DFT results

[SevenNet-0 (machine-learned potential)] Li2ZnSn in F-43m, No. 216: longitudinal sound velocity vl (polycrystalline) = 3.192 km s⁻¹, transverse sound velocity vt of the polycrystalline aggregate = 1.119 km s⁻¹, θD from the mean sound velocity = 146.2 K
[r2SCAN meta-GGA] MnFePd2 in I4/mmm, No. 139 (remark: not the ground state): longitudinal sound velocity vl (polycrystalline) = 4.975 km s⁻¹, transverse sound velocity vt of the polycrystalline aggregate = 2.452 km s⁻¹, θD from the mean sound velocity = 336.1 K
[SevenNet-0 (machine-learned potential)] Mg4Se3S in P-43m, No. 215: longitudinal sound velocity vl (polycrystalline) = 4.961 km s⁻¹, transverse sound velocity vt of the polycrystalline aggregate = 2.472 km s⁻¹, θD from the mean sound velocity = 278.8 K
[PET-OMat-S (machine-learned potential)] NbPt7 in Fm-3m, No. 225: longitudinal sound velocity vl (polycrystalline) = 4.192 km s⁻¹, transverse sound velocity vt of the polycrystalline aggregate = 1.953 km s⁻¹, θD from the mean sound velocity = 260.8 K
[SevenNet-0 (machine-learned potential)] TiMo3 in Fm-3m, No. 225, under 5 GPa: longitudinal sound velocity vl (polycrystalline) = 5.664 km s⁻¹, transverse sound velocity vt of the polycrystalline aggregate = 1.909 km s⁻¹, θD from the mean sound velocity = 259.3 K
[r2SCAN meta-GGA] Hf2CrNi in P4/mmm, No. 123: longitudinal sound velocity vl (polycrystalline) = 4.290 km s⁻¹, transverse sound velocity vt of the polycrystalline aggregate = 2.271 km s⁻¹, θD from the mean sound velocity = 297.5 K
[PET-OMat-S (machine-learned potential)] NbRh4Al in F-43m, No. 216, at the lattice parameters of NbCo4Al: longitudinal sound velocity vl (polycrystalline) = 8.408 km s⁻¹, transverse sound velocity vt of the polycrystalline aggregate = 3.908 km s⁻¹, θD from the mean sound velocity = 569.5 K
[PET-OMat-S (machine-learned potential)] silver tantalate in Pm-3m, No. 221: longitudinal sound velocity vl (polycrystalline) = 5.971 km s⁻¹, transverse sound velocity vt of the polycrystalline aggregate = 3.069 km s⁻¹, θD from the mean sound velocity = 437.8 K
[r2SCAN meta-GGA] SrAg2Te2 in I4/mmm, No. 139: longitudinal sound velocity vl (polycrystalline) = 3.093 km s⁻¹, transverse sound velocity vt of the polycrystalline aggregate = 1.432 km s⁻¹, θD from the mean sound velocity = 158.4 K
[r2SCAN meta-GGA] zinc-blende ZnPo: longitudinal sound velocity vl (polycrystalline) = 3.087 km s⁻¹, transverse sound velocity vt of the polycrystalline aggregate = 1.657 km s⁻¹, θD from the mean sound velocity = 174.2 K
[PET-OMAD-S (machine-learned potential)] Cs2LiInCl6 in Fm-3m, No. 225: longitudinal sound velocity vl (polycrystalline) = 3.275 km s⁻¹, transverse sound velocity vt of the polycrystalline aggregate = 1.836 km s⁻¹, θD from the mean sound velocity = 203.5 K
[GGA-PBEsol] MgTaRuIr in F-43m, No. 216: longitudinal sound velocity vl (polycrystalline) = 5.394 km s⁻¹, transverse sound velocity vt of the polycrystalline aggregate = 3.013 km s⁻¹, θD from the mean sound velocity = 405.1 K